{"formula": "amorphous In-Ga mixed oxide with a molar In-to-Ga ratio of 1:5", "case": "In atom (bonded to 6 O; 3.65 Å from the defect) at interstitial H (charge -1; as a hydroxyl; nearest metals Ga at 2.3 Å, Ga at 2.8 Å, Ga at 2.8 Å, Ga at 2.8 Å and Ga at 3.2 Å)", "xc": "r2SCAN", "remark": "such values missed their lab check, which had only other elements; a learned potential made the glass; the structure isn't a minimum in HSE06; metals trap two of the electrons, and in HSE06 such forms are almost never as stable as charge +1", "¹¹⁵In NMR quadrupolar coupling parameter C_Q [MHz]": 156, "asymmetry parameter η of the electric field gradient tensor": 0.52}
{"formula": "amorphous In-Ga-Zn oxide (In:Ga:Zn = 2:1:1)", "case": "In atom (neighbours O at 2.12, 2.14, 2.15, 2.26 and 2.29 Å; H at 1.87 Å; nearest metal Zn at 2.86 Å; 1.87 Å from the defect) at an O vacancy holding one H (charge -1; as H on metal; the missing O was bonded to 3 In and 1 Zn; nearest metals In at 1.8 Å, In at 2.1 Å, Zn at 2.2 Å, In at 2.3 Å and Ga at 3.2 Å)", "xc": "HSE06 on r²SCAN geometries", "remark": "such values missed their lab check, which had only other elements; a learned potential made the glass; it may ionize in a larger cell; metals trap two of the electrons, and in HSE06 such forms are almost never as stable as charge +1", "¹¹⁵In NMR quadrupolar coupling parameter C_Q [MHz]": 220, "asymmetry parameter η of the electric field gradient tensor": 0.22}
{"formula": "amorphous In-Ga-Zn-O (In:Ga:Zn = 10:1:1)", "case": "In atom (bonded to 6 O; 3.48 Å from the defect) at an O vacancy holding one H (charge +1; as H on metal; the missing O was bonded to 2 Ga and 1 Zn; nearest metals Ga at 1.8 Å, Zn at 1.9 Å, Ga at 2.8 Å, Ga at 3.2 Å and In at 3.5 Å)", "xc": "r2SCAN", "remark": "such values missed their lab check, which had only other elements; a learned potential made the glass", "¹¹⁵In NMR quadrupolar coupling parameter C_Q [MHz]": -277, "asymmetry parameter η of the electric field gradient tensor": 0.60}
{"formula": "amorphous In-Ga oxide (In:Ga = 1:2)", "case": "In atom (bonded to 6 O; to 5 O without the defect; 3.41 Å from the defect) at an O vacancy (charge 0; the missing O was bonded to 3 Ga; nearest metals Ga at 1.5 Å, Ga at 1.6 Å, Ga at 2.6 Å, In at 3.1 Å and Ga at 3.4 Å)", "xc": "HSE06 on r²SCAN geometries", "remark": "such values missed their lab check, which had only other elements; a learned potential made the glass", "¹¹⁵In NMR quadrupolar coupling parameter C_Q [MHz]": -176}